First-principles data

## SiGe [I-4m2]
DFT-PBE results
energy of formation: 0.32 eV per atom

## MgSnO2 [Cmc21], at 1 GPa
rev-vdW-DF2 results
mean electron mass: 0.25 electron masses

## NiPd2PtSi4 [Pm]
DFT-PBEsol results
density of states within about 0.2 eV of the Fermi level: 0.265 states/eV per atom

## InAl2P3 [Imm2]
HSE06@PBE results
calculated smallest direct gap: 2.366 eV

## SnGeO4 [Pmn21], +2% biaxial strain in the (010) plane
HSE06@PBE results
calculated band gap: 2.01 eV

## MnFe3 [P4/mmm]
DFT-PBEsol results
net moment: 1.79 μB per atom

## ZnIn5 [R32], -0.5% biaxial strain in the (0001) plane
DFT-PBEsol results
density of states within about 0.2 eV of the Fermi level: 0.443 states/eV per atom
mean in-plane stress, positive in tension: -0.389 GPa

## Ni3ZnO4 [R-3m]
vdW-DF results
remark: doubtful: it includes the strain energy of another functional's geometry
energy of formation: -1.01 eV per atom